{"formula": "FeSi-type cobalt monosilicide", "case": "+3% [111] uniaxial strain", "xc": "GFN1-xTB (tight binding)", "E(ε) − E(0) [meV per atom]": 5.343, "uniaxial stress (+ tensile, − compressive) [GPa]": 4.859}
{"formula": "YGaAl2N4", "sg": "Pmm2", "case": "+1.2% [010] uniaxial strain", "xc": "DFT-r2SCAN", "E(ε) − E(0) [meV per atom]": 0.748, "uniaxial stress (+ tensile, − compressive) [GPa]": 1.576}
{"formula": "ordered Cd0.75Zn0.25Te", "sg": "Amm2", "case": "-3% [100] uniaxial strain", "xc": "PET-OMat-S+D3(BJ) (machine-learned potential)", "E(ε) − E(0) [meV per atom]": 3.686, "uniaxial stress (+ tensile, − compressive) [GPa]": -1.240}
{"formula": "rock-salt quicklime", "sg": "Fm-3m", "case": "biaxially strained by +1.6% in the (111) plane, cell otherwise fixed", "xc": "DFT (LDA)", "E(ε) − E(0) [meV per atom]": 6.106, "⟨σ∥⟩ (tension positive) [GPa]": 4.649}
{"formula": "Nb2O5 (niobium(V) oxide)", "sg": "C2/m", "case": "+2% [001] uniaxial strain", "xc": "MS-B86bl", "remark": "doubtful: it relaxed to a cell whose proportions differ from the given one's by over 8%", "E(ε) − E(0) [meV per atom]": 0.047, "uniaxial stress (+ tensile, − compressive) [GPa]": 0.275}
{"formula": "SiGe", "sg": "P-3m1", "case": "+1.5% biaxial strain in the (0001) plane, other dimensions held", "xc": "PET-OMat-S (machine-learned potential)", "E(ε) − E(0) [meV per atom]": 5.652, "⟨σ∥⟩ (tension positive) [GPa]": 2.656}
{"formula": "InS", "sg": "R-3m", "case": "-1% biaxial strain in the (0001) plane", "xc": "r2SCAN+D3(BJ)", "E(ε) − E(0) [meV per atom]": 1.752, "⟨σ∥⟩ (tension positive) [GPa]": -1.028}
{"formula": "alpha-silver gallium oxide", "case": "[1-100]–[11-20] shear strain: +2.25%", "xc": "DFT-PBEsol", "E(ε) − E(0) [meV per atom]": 1.460, "σ_shear [GPa]": 1.743}
{"formula": "ordered In0.25Al0.75N", "sg": "P3m1", "case": "+0.8% equibiaxial strain in (0001)", "xc": "PET-MAD-S 1.6+D3(BJ) (machine-learned potential)", "E(ε) − E(0) [meV per atom]": 1.766, "⟨σ∥⟩ (tension positive) [GPa]": 3.021}
{"formula": "galena (lead(II) sulfide)", "case": "+1% [110] uniaxial strain", "xc": "optB88-vdW", "E(ε) − E(0) [meV per atom]": 0.538, "uniaxial stress (+ tensile, − compressive) [GPa]": 0.614}
{"formula": "Sr2MgAlIn2", "sg": "Cm", "case": "+0.75% uniaxial strain along [010]", "xc": "PET-OMAD-S (machine-learned potential)", "E(ε) − E(0) [meV per atom]": 0.016, "uniaxial stress (+ tensile, − compressive) [GPa]": 0.339}
{"formula": "MgZrN2", "sg": "I41/amd", "case": "-3% equibiaxial strain in (001)", "xc": "MS-PBEl", "E(ε) − E(0) [meV per atom]": 30.80, "⟨σ∥⟩ (tension positive) [GPa]": -14.57}
{"formula": "TiAu4", "sg": "I4/m", "case": "-1.5% [100] uniaxial strain", "xc": "EAM (force field)", "E(ε) − E(0) [meV per atom]": 0.524, "uniaxial stress (+ tensile, − compressive) [GPa]": -0.645}
{"formula": "ordered Sn0.75Ge0.25O2", "sg": "P-4m2", "case": "-2% equibiaxial strain in (110)", "xc": "r2SCAN+D3(BJ)-ATM", "E(ε) − E(0) [meV per atom]": 6.833, "⟨σ∥⟩ (tension positive) [GPa]": -4.328}
{"formula": "S (sulphur)", "sg": "P3221", "case": "+1.5% [0001] uniaxial strain", "xc": "PET-OMat-S+D3(BJ) (machine-learned potential)", "E(ε) − E(0) [meV per atom]": 2.079, "uniaxial stress (+ tensile, − compressive) [GPa]": 1.877}
{"formula": "SrBi2O4", "sg": "R-3m", "case": "+4.5% [11-20] uniaxial strain", "xc": "r2SCAN+D3(BJ)", "remark": "doubtful: this method may have relaxed the cell to another structure than the given one", "E(ε) − E(0) [meV per atom]": 0.001, "uniaxial stress (+ tensile, − compressive) [GPa]": 1.295}
{"formula": "Sc4Se3STe2", "sg": "C2", "case": "+2% equibiaxial strain in (010)", "xc": "DFT-r2SCAN", "E(ε) − E(0) [meV per atom]": 7.974, "⟨σ∥⟩ (tension positive) [GPa]": 2.340}
{"formula": "Li2MgCdBiSb", "sg": "Pmm2", "case": "[001]–[100] shear strain: +5.4%", "xc": "PET-MAD-S 1.6 (machine-learned potential)", "E(ε) − E(0) [meV per atom]": 6.811, "σ_shear [GPa]": 1.577}
{"formula": "TiNiGe", "sg": "Pnma", "case": "+1.5% biaxial strain in the (001) plane, other dimensions held", "xc": "DFT-r2SCAN", "E(ε) − E(0) [meV per atom]": 7.058, "⟨σ∥⟩ (tension positive) [GPa]": 5.307}
{"formula": "ordered Sr0.75Ca0.25O", "sg": "Pm-3m", "case": "-1% [001] uniaxial strain", "xc": "DFT-r2SCAN", "E(ε) − E(0) [meV per atom]": 0.994, "uniaxial stress (+ tensile, − compressive) [GPa]": -1.852}
{"formula": "ordered In0.5Al0.5N", "sg": "Pmn21", "case": "+0.8% [010] uniaxial strain", "xc": "DFT-r2SCAN", "E(ε) − E(0) [meV per atom]": 0.608, "uniaxial stress (+ tensile, − compressive) [GPa]": 2.023}
{"formula": "Be2Zn3Se4Te", "sg": "R3m", "case": "-3% biaxial strain in the (11-20) plane, other dimensions held", "xc": "SevenNet-0+D3(BJ) (machine-learned potential)", "E(ε) − E(0) [meV per atom]": 19.08, "⟨σ∥⟩ (tension positive) [GPa]": -5.013}
{"formula": "AcSCl", "sg": "F-43m", "case": "-0.5% equibiaxial strain in (111)", "xc": "DFT-PBEsol", "E(ε) − E(0) [meV per atom]": 0.384, "⟨σ∥⟩ (tension positive) [GPa]": -0.384}
{"formula": "In5P2As2Sb", "sg": "Cm", "case": "uniaxial [100] strain of +1.6%, laterally clamped", "xc": "r2SCAN+D3(BJ)-ATM", "E(ε) − E(0) [meV per atom]": 2.464, "uniaxial stress (+ tensile, − compressive) [GPa]": 1.729}